DFT results

* Hf4AlP (P4/mcc), (101) surface, 4.1 Å film: r2SCAN meta-GGA mean density of states in a window of roughly ±0.2 eV centred on E_F 0.870 states/eV per atom
* tetragonal Zr3GeO8 (I-42m, No. 121), Mn incorporated on the Ge sublattice, sublattice concentration 1/4: r2SCAN meta-GGA calculated largest energy gap near the Fermi level 1.470 eV, calculated electronic gap between occupied and empty levels 1.470 eV
* D03 Fe3Al, Ag incorporated on the Fe sublattice (next to 8 Fe), sublattice concentration 1/24: AM05 mean density of states in a window of roughly ±0.4 eV centred on E_F 0.996 states/eV per atom, spin polarization near the Fermi level -42.70 %, largest atomic spin magnetic moment 2.421 μB
* YZrGe (P4/nmm), (100) surface, 12.4 Å film: HSE12s (remark: doubtful: it includes the strain energy of another functional's geometry) surface energy per unit area 1.60 J/m2
* hexagonal La3TiBi5 (P63/mcm, No. 193), K incorporated on the La sublattice, sublattice concentration 1/12: DFT-LDA (remark: doubtful) mean density of states in a window of roughly ±0.4 eV centred on E_F 0.416 states/eV per atom
* cubic ordered Ba0.5Sr0.25Ca0.25 (F-43m, No. 216): HSEsol mean density of states in a window of roughly ±0.4 eV centred on E_F 1.214 states/eV per atom
* trigonal Pt2In3 (P-3m1, No. 164), (0001) surface, film thickness 5.5 Å: DFT (PBEsol) surface energy per unit area 0.98 J/m2
* Au3SnSb2 (Fmmm): DFT (PBEsol) mean atomic volume 22.6 Å3/atom
* orthorhombic BaCaSi (Pnma, No. 62), (100) surface, film thickness 12.7 Å: DFT (PBEsol) surface energy per unit area 0.90 J/m2
* Fe, film, in (0001) orientation,, ≈8 Å thick, Fe → Ag substitution at the outermost Fe sites: AM05 mean density of states in a window of roughly ±0.2 eV centred on E_F 0.941 states/eV per atom, spin polarization near the Fermi level 26.48 %, largest atomic spin magnetic moment 0.438 μB
* V4Fe5Al (P4/mmm): r2SCAN meta-GGA (remark: doubtful) a-axis length 2.876 angstrom, lattice constant c 14.49 angstrom, volumetric mass density 7.063 g cm⁻³, mean distance to the closest neighbouring atom 2.480 angstrom, shortest interatomic distance 2.428 angstrom
* tetragonal Pt4Cu3Sn (I4/mmm, No. 139): r2SCAN meta-GGA mean density of states in a window of roughly ±0.2 eV centred on E_F 0.322 states/eV per atom
* orthorhombic Ag2GeSSe2 (Cmc21, No. 36), Sb incorporated on the Ge sublattice, sublattice concentration 1/6: DFT-LDA (remark: doubtful: it includes the strain energy of another functional's geometry) substitutional energy 0.56 eV
* monoclinic SrAl4O7 (C2/c, No. 15), Se incorporated on the Al sublattice (site 1 of 2), sublattice concentration 1/8: r2SCAN meta-GGA total magnetic moment per cell 1 μB
* Hf2Pd3In (P-3m1), (10-10) surface, 12.0 Å film: WC (remark: doubtful: it includes the strain energy of another functional's geometry) surface energy per unit area 1.82 J/m2
* tetragonal B4CO4 (I-4, No. 82): DFT (PBEsol) lowest zone-center optical phonon frequency (negative if imaginary) 475.1 cm^-1
* rhombohedral Rb2K2HgP2 (R-3m, No. 166), Ag incorporated on the Hg sublattice, sublattice concentration 1/4: r2SCAN meta-GGA total magnetic moment per cell 1 μB, largest atomic spin magnetic moment 0.204 μB
* monoclinic Hg5SSeTe3 (Cm, No. 8), neutral Hg-site vacancy (next to 4 Te), calculated in a cell of 30 atoms: vdW-DF-C09 largest atomic spin magnetic moment 0.000 μB
* monoclinic PdAuAg4 (C2/m, No. 12): DFT (PBEsol) bulk modulus K 140 GPa
* Nb2WRuO8 (Cmmm): r2SCAN meta-GGA mean density of states in a window of roughly ±0.4 eV centred on E_F 0.292 states/eV per atom
* 16H polytype of CdI2 (P63mc, No. 186), nanosheet, layer count 3: HLE16 ionisation energy 8.07 eV
* WAlO4 (Cmmm), (010) surface, 13.3 Å film: r2SCAN+rVV10 surface energy per unit area 1.21 J/m2
* pyrite-type GeN2, (001) surface, film thickness 4.7 Å: DFT-LDA (remark: doubtful: it includes the strain energy of another functional's geometry) surface energy per unit area 2.01 J/m2
* Y2GaSi2 (P4/mbm), Sn substituting for Ga, 1 in 6: r2SCAN+rVV10 mean density of states in a window of roughly ±0.4 eV centred on E_F 0.349 states/eV per atom
* monoclinic ordered CdSe0.6Te0.4 (Cm, No. 8), As incorporated on the Te sublattice (site 1 of 2), sublattice concentration 1/6: DFT (PBEsol) substitutional energy 1.30 eV
* orthorhombic Y5SbBi4 (Immm, No. 71), neutral Bi-site vacancy (site 1 of 2), calculated in a cell of 30 atoms: HSE06 hybrid DFT mean density of states in a window of roughly ±0.4 eV centred on E_F 0.175 states/eV per atom
* Ni5As (C2/m), (110) surface, 12.2 Å film: DFT (PBEsol) workfunction 5.04 eV
* monoclinic Sc3Zn9Al2 (C2/m, No. 12): HSE06 hybrid DFT mean density of states in a window of roughly ±0.4 eV centred on E_F 0.343 states/eV per atom
* Ruddlesden-Popper Ba2SnO4 (I4/mmm), Ru substituting for Sn, 1 in 5: r2SCAN meta-GGA substitutional energy 2.33 eV
* rhombohedral Sc4SbAs3O12 (R3m, No. 160): HSE12s calculated band gap 5.46 eV
* tetragonal Sr2Cu2CoO2Se2 (I4/mmm, No. 139), (100) surface, film thickness 7.8 Å: HSE06 hybrid DFT magnetic moment per atom 0.33 μB per atom
* Co5NiCu10 (Amm2): DFT (PBEsol) magnetic moment per atom 0.51 μB per atom